Formula; Symmetry; System; Method; Remark; Result
ferroelectric LiTaO3; -; -; DFT (r2SCAN); -; "rms displacement at 298 K (Li, c) 0.136 Å; rms displacement at 298 K (Li, perpendicular to c) 0.111 Å; rms displacement at 298 K (Ta, c) 0.055 Å; rms displacement at 298 K (Ta, perpendicular to c) 0.058 Å; rms displacement at 298 K (O, c) 0.078 Å; rms displacement at 298 K (O, perpendicular to c) 0.075 Å"
sodium platinum oxide (Na4PtO4); C2/m; -; DFT (r2SCAN); -; theoretical band gap 0.24 eV
intermetallic La8Au2In; C2/m; gold-197 Mössbauer spectra; DFT (r2SCAN); -; "quadrupole splitting (Au) 2.86 mm/s; field gradient Vzz (Au) 26.6 ×10²¹ V/m²; field gradient's asymmetry (Au) 0.30"
HgGeSe; C2/m; valence-band holes; r²SCAN + spin-orbit coupling; The undoped crystal's own electrons and holes change the coefficient by 10 μV/K or more up to 10²⁰ per cm³ at 300 K, up to 10²⁰ at 600 K and up to 10²⁰ at 900 K, and the second set's often at heavier doping and lower temperature too. Those values, of which some even have their sign reversed, hang on the overlap, and on giving electrons and holes the same relaxation time. r2SCAN can close a real gap. HSE06 gives these bands no gap; highest power factor over relaxation time (300 K) 0.47 ×10¹⁰ W/(m K² s)
rubidium iridium fluoride (Rb3IrF8); P63mc; iridium-193 Mössbauer spectra; DFT (r2SCAN); -; "quadrupole splitting (Ir) 6.64 mm/s; field gradient Vzz (Ir) 43.1 ×10²¹ V/m²; field gradient's asymmetry (Ir) 0.00"
V4CrPt5; P4/mmm; -; r²SCAN + spin-orbit coupling; -; "magnetic anisotropy constant -3.29 MJ/m³; magnetic anisotropy energy -0.58 meV per magnetic atom"
yttrium iridium copper germanide (YIrCuGe2); I-4m2; -; DFT (r2SCAN); -; "field gradient Vzz (Ir) -11.8 ×10²¹ V/m²; field gradient's asymmetry (Ir) 0.00; quadrupole coupling size (Ir) 232 MHz; highest NQR line (Ir) 116 MHz"
intermetallic La4AuSn8; Pmm2; gold-197 Mössbauer spectra; DFT (r2SCAN); -; "quadrupole splitting (Au) 0.24 mm/s; field gradient Vzz (Au) 2.30 ×10²¹ V/m²; field gradient's asymmetry (Au) 0.03"
Cu2HgSiSe4; Pmn21; -; GW (G0W0 from r²SCAN); -; "theoretical least direct gap 0.91 eV; theoretical band gap with spin-orbit coupling 0.89 eV; theoretical least direct gap with spin-orbit coupling 0.89 eV"
intermetallic BaMg2Sn2; P4/nmm; valence-band holes; HSE06 + spin-orbit coupling; -; "Seebeck coefficient at 300 K (doping 1e+18 per cm³) 3 μV/K; Seebeck coefficient at 300 K (doping 1e+19 per cm³) 3 μV/K; Seebeck coefficient at 300 K (doping 1e+20 per cm³) 4 μV/K"
intermetallic TiTaPdPt; P4mm; -; DFT (r2SCAN); -; "field gradient Vzz (Pt) -27.7 ×10²¹ V/m²; field gradient's asymmetry (Pt) 0.00"
AgZn2AlSe4; I-42m; Mn on Zn's site, in the growth that favours it most; r²SCAN with HSE06 band edges; further charges may be stable; formation energy with Fermi level in mid gap -0.02 eV